Li4HgSb2 (space group R-3m) / GGA-PBEsol / direction-averaged hole mass m_h (harmonic mean): 0.432 m0